HSE06 run on Ga5Al3AsSb7 in Pmm2 finished: computed width of the largest electronic gap close to E_F = 0.932 eV, computed HOMO-LUMO energy gap ΔE_HL = 0.932 eV
LDA run on hexagonal Cs2NaGaF6 finished: computed width of the largest electronic gap close to E_F = 6.059 eV, computed HOMO-LUMO energy gap ΔE_HL = 6.059 eV
r2SCAN run on ZnN6 in P1, Ge-on-Zn substitution, 1 in 4 finished: computed width of the largest electronic gap close to E_F = 3.295 eV, computed HOMO-LUMO energy gap ΔE_HL = 3.295 eV
HSE06 run on Pb3CdSnS5 in Cm, neutral interstitial H, 30-atom cell finished: computed width of the largest electronic gap close to E_F = 0.874 eV, computed HOMO-LUMO energy gap ΔE_HL = 0.000 eV
GFN1-xTB (tight binding) run on TiSSe, Cl substituting for S in a sheet, 1 in 12 finished: computed width of the largest electronic gap close to E_F = 0.267 eV, computed HOMO-LUMO energy gap ΔE_HL = 0.000 eV
HSE06 run on Mg3HgSe4 in P-43m, Ga substituting for Hg, 1 in 4 finished: computed width of the largest electronic gap close to E_F = 2.148 eV, computed HOMO-LUMO energy gap ΔE_HL = 0.000 eV
r2SCAN run on Ca6ZrSe8 in I4/mmm finished: computed width of the largest electronic gap close to E_F = 2.043 eV, computed HOMO-LUMO energy gap ΔE_HL = 2.043 eV
HSE06 run on Pb4Se3Te in I4/mmm finished: computed width of the largest electronic gap close to E_F = 0.621 eV, computed HOMO-LUMO energy gap ΔE_HL = 0.621 eV
r2SCAN run on Mg2Cd3Se5 in Cm, Bi-on-Se substitution (site 1 of 5), 1 in 15 finished: computed width of the largest electronic gap close to E_F = 0.527 eV, computed HOMO-LUMO energy gap ΔE_HL = 0.319 eV
HSE06 run on NaCr5Se8 in C2/m, neutral Se vacancy (site 1 of 4), 28-atom cell finished: computed width of the largest electronic gap close to E_F = 0.212 eV, computed HOMO-LUMO energy gap ΔE_HL = 0.054 eV, total magnetization of the cell = 32 μB, largest local spin magnetic moment μ_spin = 3.528 μB
B1WC run on Cs2Ag2ZrS3Se in P1, Bi substituting for S (site 1 of 3), 1 in 12 finished: computed width of the largest electronic gap close to E_F = 1.398 eV, computed HOMO-LUMO energy gap ΔE_HL = 1.398 eV, total magnetization of the cell = 1 μB, largest local spin magnetic moment μ_spin = 0.326 μB
r2SCAN+rVV10 run on Sr2OTe in P4/nmm, I-on-Te substitution, 1 in 8 finished: computed width of the largest electronic gap close to E_F = 2.354 eV, computed HOMO-LUMO energy gap ΔE_HL = 0.000 eV
HSE06 run on MoSTe, Sb substituting for Mo (8-fold site) in a sheet, 1 in 12 (remark: doubtful) finished: computed width of the largest electronic gap close to E_F = 0.625 eV, computed HOMO-LUMO energy gap ΔE_HL = 0.625 eV
HSE06 run on Na2AcYSe4 in P2/m, Cd-on-Na substitution (site 1 of 2), 1 in 8 finished: computed width of the largest electronic gap close to E_F = 2.628 eV, computed HOMO-LUMO energy gap ΔE_HL = 0.000 eV
HSE06 run on K2AuSb in Cmcm, neutral K interstitial, 32-atom cell (remark: doubtful: the moment doesn't fit the electron count, so bands are partly filled on this k-mesh) finished: computed width of the largest electronic gap close to E_F = 1.415 eV, computed HOMO-LUMO energy gap ΔE_HL = 0.000 eV, total magnetization of the cell = 0.501 μB, largest local spin magnetic moment μ_spin = 0.059 μB
TASK run on beta-NaFeO2-type magnesium silicon nitride finished: computed width of the largest electronic gap close to E_F = 5.950 eV, computed HOMO-LUMO energy gap ΔE_HL = 5.950 eV [observed: band gap 5.6 eV (X-ray emission and absorption)]